DFT results

| Compound | Space group | System | Functional | Remark | Result |
|---|---|---|---|---|---|
| monoclinic P21/c Hf0.5Zr0.5O2 with 6.25% cation-site Y doping and 1.56% of O sites vacant for charge compensation | - | clamped to the polar phase's (001) plane at +2% biaxial strain, in its own lowest orientation, one quasi-random Hf15Zr15Y2O63 cell | HSE06 on r2SCAN+rVV10 geometries | not checked against measurements | top of the occupied states relative to that of the polar orthorhombic Pca2_1 film, anion-aligned 0.10 eV; CBM relative to the polar Pca21 film's CBM, anion-aligned 0.44 eV |
| fluorinated MgO(111), with 13.1 bridging F per nm², after replacing 2.2 O per nm² by 2 F each | - | 0.92 nm² cell | rev-vdW-DF2//r2SCAN+rVV10 | a rebuilt layer, which a real surface needn't reach | vacuum potential energy step change from the unmodified surface, relative to the deep-slab potential -1.35 eV |
| W(C6H6)2(g) + 2 SiH4(g) → WSi2(s) + 2 C6H6(g) + 4 H2(g) | - | - | ωB97M-V with measured sublimation enthalpies and rev-vdW-DF2's formation energy of the solid | this method missed its lab check | change in enthalpy on reaction, ΔH, at 298 K -4.14 eV |
| gas-phase reaction [Ca(OH)2]2 → 2 Ca(OH)2 | - | - | r2SCAN-D4//PBE0-D3(BJ) | not checked against measurements | enthalpy change of dissociation at 298 K 252.7 kJ mol⁻¹ |
| amorphous InGaZnO4 of low density (4.75 g/cm³) | - | Ga atom (bonded to 4 O; 3.15 Å from the defect) at an O vacancy holding one H (charge -1; as H on metal; the missing O was bonded to 3 In; nearest metals In at 2.0 Å, In at 2.2 Å, In at 2.3 Å, Ga at 3.2 Å and Zn at 3.6 Å) | r²SCAN | such values missed their lab check; a learned potential made the glass; it may ionize in a larger cell; metals trap two of the electrons, and in HSE06 such forms are almost never as stable as charge +1 | ⁷¹Ga QCC (C_Q) -14.9 MHz; asymmetry η_Q of the quadrupole coupling tensor 0.83 |
| CHCHO* → HCO* + CH* on Mo(111) | - | - | optB88-vdW//rev-vdW-DF2 | the same calculation in rev-vdW-DF2 missed its lab check | activation energy from the adsorbed reactant 0.85 eV |
| CH3CHCH adsorbed on Ru(0001) | - | - | rev-vdW-DF2 | - | shortest C–Ru bond length between adsorbate and surface 2.05 angstrom; shortest H–Ru bond length between adsorbate and surface 1.87 angstrom; maximum C-H bond length within the adsorbate 1.20 angstrom; max. C-C bond length (adsorbate) 1.51 angstrom |
| gaseous RhBr⁺ | - | quartet, cation of: rhodium monobromide | r2SCAN-D4//ωB97X-D3(BJ) | the doublet is spin-contaminated, so the true gap may differ much | ΔE_elec (doublet − quartet) 0.35 eV |
| reaction Ru(Me-amd)2(CO)2(g) + 2 [Al(CH3)2Cl]2(g) → RuAl2(s) + 2 Al(CH3)Cl2(g) + 2 CH3CHNCH3(g) + CH2NH(g) + HCN(g) + 2 CO(g) + 6 CH3(g) | - | Me-amd: N,N'-dimethylacetamidinate | RPBE//rev-vdW-DF2 | this method missed its lab check, putting depositions too far uphill | reaction energy from total electronic energies 13.66 eV; Gibbs reaction energy at 200 °C, all gases at 1 bar each 4.79 eV; Gibbs reaction energy at 300 °C, all gases at 1 bar each 3.17 eV; Gibbs reaction energy at 400 °C, all gases at 1 bar each 1.58 eV |
| oxygen vacancy (V_O) in amorphous gallium zinc oxide with Ga:Zn = 1:5 | - | mean over sites | HISS | a learned potential made the glass; leaves out levels buried in the valence band, so may be too shallow | occupied defect-state KS energy minus CBM energy, charge 0 -2.17 eV |
| the reaction cyclo[CCCCHCHCH]* → CCHCHCHCC* on Ir(111) | - | - | r2SCAN+rVV10//rev-vdW-DF2 | the same calculation in rev-vdW-DF2 missed its lab check | activation energy from the adsorbed reactant 0.94 eV |
| free-standing puckered GeS ML with O at one S site | - | - | r2SCAN+rVV10+SOC | the same atoms are lower as another defect; such values missed their lab check | (+2/0) transition level above the valence band -1.10 eV; (+2/0) transition level below the conduction band 3.06 eV; (+2/0) charge transition level relative to the vacuum level -6.44 eV |
| amorphous indium gallium zinc oxide with an atomic ratio of In:Ga:Zn = 3:1:2 | - | Zn atom (neighbours O at 1.94, 1.98, 1.99 and 2.14 Å; nearest metal Zn at 2.78 Å; 3.58 Å from the defect) at an O vacancy (charge +2; the missing O was bonded to 1 In, 1 Ga and 2 Zn; nearest metals Ga at 1.9 Å, In at 2.4 Å, Zn at 2.4 Å, Zn at 2.9 Å and Zn at 3.0 Å) | r²SCAN | not checked against measurements; a learned potential made the glass; includes a lasting rearrangement of the glass; without the cell's charged background, about 0.2 eV higher per unit of positive charge; with the core hole its sign may differ | initial-state Zn 1s core-level shift (CLS) from the mean Zn binding energy in the defect-free film 0.46 eV; initial-state contribution to the Zn 1s binding energy shift, referenced to the same atom with no defect present 0.44 eV |
| *SiH2Cl → *SiH2 + *Cl on NbSi2(10-12) (Si-terminated) | - | - | rev-vdW-DF2 | - | length of the breaking Si-Cl bond in the transition state 2.25 angstrom; ν‡ (magnitude of the imaginary frequency, fixed slab) 27 1/cm; net QTAIM charge on the adsorbate in the transition state -0.52 e; zero-point vibrational energy correction to the forward reaction barrier 0.02 eV |
| reaction WF6(g) + SiH4(g) → W(SiH3)F5(g) + HF(g) | - | - | CCSD(T)//ωB97X-D3(BJ) | not checked against measurements | heat of reaction ΔH at 298 K 155.7 kJ mol⁻¹ |
| SiO2/Si0.75Ge0.25(001) strained to Si | - | O atom (bonded to 2 Si at 1.65 to 1.66 Å with an angle of 149°; 4.1 Å from the defect's centre; 0.2 Å into the Si0.75Ge0.25 from the interface) at interstitial H (charge -1; 0.5 Å into the Si0.75Ge0.25 from the interface) in a stack | HSE06 | one small model of the interface; the alloy is an ordered stand-in | ground-state IAO charge of O -0.88 e |
| gaseous B(OiPr) | - | name: isopropoxoboron | ωB97M-V//ωB97X-D3(BJ) | not checked against measurements | ionisation energy (vertical) 9.02 eV; adiabatic ionization energy (AIE) 8.64 eV |
| monoclinic HfO2 | - | B interstitial defect (B_i), charge +3, C1 symmetry | HSE06 at r2SCAN's lattice | the structure may be metastable in r2SCAN | mean B–O distance (defect B to 2 O neighbours) 1.440 angstrom |
| diamond-cubic Ge | Fd-3m, cubic | substitutional Ba (Ba_Ge) | HSE06 | an unsure finite-size correction; not converged with the cell's size; a charge may not be stable; this method missed its lab check on levels | zero-phonon line for electron capture in charge state 0 0.40 eV |
| hydroxylated hexagonal La2O3(0001) surface with 10.0 OH/nm² | - | reaction O-H* + AlCl3 → O-AlCl2* + HCl (first ligand exchange), 1.20 nm² cell | HSE06-D3(BJ)//r2SCAN+rVV10 | r2SCAN+rVV10 missed its lab check on barriers; the saddle may be that of another motion | energy barrier measured from an intermediate 1.43 eV; energy of the transition state above the separated reactants -3.08 eV; reverse barrier height with respect to an intermediate 1.11 eV; energetic span δE, max(E_j − E_i) with state j after state i, desorption included 1.89 eV |
| a free-standing (010) film of 6 cation layers cut from polar orthorhombic (Pca21) Hf0.5Zr0.5O2 | - | polar axis c, Hf and Zr in alternate planes, with 2 × (O replaced by NH) on each face per 27 Å² cell | r2SCAN+rVV10 | not checked against measurements; sensitive to the arrangement of H | unsigned vacuum potential jump ΔV_vac between opposite faces 0.00 eV; IP − IP_bare (each from the bulk valence band edge and averaged over both faces) -1.51 eV |
| a 3-atom Ta cluster on α-cristobalite SiO2(101) with 4.9 F per nm² | - | lowest form found, unreacted with the surface | r2SCAN+rVV10 | this method missed its lab check; an atom lies within the surface; rests on an intact structure that is metastable against reacting with the surface; the flat form isn't level | energy required to detach a single atom from the cluster onto the bare surface as an isolated adatom 5.63 eV |
| Si(111):H (1 H per top Si) | - | etch step (*Si)3Si• + PF5(g) → (*Si)3SiF + PF4(g) (the dangling bond taking F from PF5), 1.15 nm² cell | transition-state theory on HSE06-D3(BJ)//r2SCAN+rVV10 | this method missed its lab check on barriers; semilocal DFT tends to lower or remove radicals' barriers | base-10 logarithm of the reaction rate in s⁻¹ per unoccupied site, starting from the gaseous reactant at 1 Torr and 25 °C -10.8; base-10 logarithm of the reaction rate in s⁻¹ per unoccupied site, starting from the gaseous reactant at 1 Torr and 250 °C -5.0; base-10 logarithm of the reaction rate in s⁻¹ per unoccupied site, starting from the gaseous reactant at 1 Torr and 600 °C -1.7; log₁₀[k(25 °C)/s⁻¹] for reaction from the adsorbed complex -3.9; log₁₀[k(250 °C)/s⁻¹] for reaction from the adsorbed complex 3.3; log₁₀[k(600 °C)/s⁻¹] for reaction from the adsorbed complex 7.2 |
| pair of neutral Sb and Hg atoms in vacuum | - | lowest electronic state found, relative to the separate atoms | scalar-relativistic LDA | not checked against measurements | energy relative to the separated atoms at R = 1.5 Å 38.01 eV; energy relative to the separated atoms at R = 1.6 Å 24.43 eV; energy relative to the separated atoms at R = 1.8 Å 9.731 eV; energy relative to the separated atoms at R = 2 Å 3.460 eV; energy relative to the separated atoms at R = 2.2 Å 0.912 eV; energy relative to the separated atoms at R = 2.4 Å 0.027 eV |